First-principles data

ωB97X-D3(BJ) predicts that the reactant complex of the gas-phase abstraction Co(tmeda)Cl2 + CH3 → Co(tmeda)Cl + CH3Cl (triplet; tmeda: tetramethylethylenediamine) (remark: spin-contaminated) has a Co-Cl bond length (bond that breaks during the reaction) of 2.22 angstrom, a Mayer bond order of the reaction's scissile Co–Cl bond of 0.87, a d(C–Cl) for the bond formed by the reaction of 2.93 angstrom and a MBO(C–Cl) for the bond formed during the reaction of 0.00. LAK + Boltzmann transport with a constant relaxation time gives Nb2Se3 in P21/m (r2SCAN structure, axes b < a < c) (remark: the same calculation in r2SCAN missed its lab check on Hall coefficients for a constant mean free path; a component's sign depends on the scattering that is assumed; so anisotropic that a polycrystal's value can lie far from the mean) an ordinary Hall effect (OHE) coefficient averaged over orientations at 295 K (weak field, negative for electrons) of 4.13 ×10⁻¹⁰ m³/C.